Computed values

- Ta3W6Mo (space group P21/m): DFT (r2SCAN) W–Mo nearest-neighbor distance 2.73 Å, first-neighbor distance r(W–W) 2.74 Å, Ta–W nearest-neighbor distance 2.76 Å
- Ru2TaGe (space group No. 139): DFT (r2SCAN) worst-axis resistivity scaling figure of merit ρ0 × λ 63.7 ×10⁻¹⁶ Ω m²
- La2Fe3IrGe4 (space group P-4m2): DFT (r2SCAN) net magnetization 0.0 Bohr magnetons per atom
- Ag3AuF8 (space group No. 21): DFT (r2SCAN) silver 4d density of states at the Fermi energy per eV per silver atom 0.82, gold 5d density of states at the Fermi energy per eV per gold atom 0.040, fluorine 2p density of states at the Fermi energy per eV per fluorine atom 0.17
- Mn3Au11 (space group No. 12): DFT (r2SCAN) unsigned on-site spin magnetic moment (Mn, w/ SOC) 4.29 Bohr magnetons
- KCeMnWO6 (space group No. 160): r2SCAN+U W–O nearest-neighbor distance 1.86 Å, Mn–O nearest-neighbor distance 2.08 Å, Ce–O nearest-neighbor distance 2.36 Å, K–O nearest-neighbor distance 2.75 Å
- AgRh2F11 (space group No. 140): DFT (r2SCAN) worst-axis resistivity scaling figure of merit ρ0 × λ 130 ×10⁻¹⁶ Ω m², spin polarization of the current -100 %
- MgZnAl2 (space group I-4m2): DFT (r2SCAN) unscreened free-carrier plasma energy ħω_p 9.68 eV, minimum principal-axis bare plasma energy ħω_p,min 9.63 eV, lowest plasmon energy ħω_pl 13.92 eV, plasmonic FOM (−Re ε/Im ε) at 633 nm 1.1, opaque-surface solar absorptance α_sol 15 %, light transmittance τv of a 10 nm layer 9 %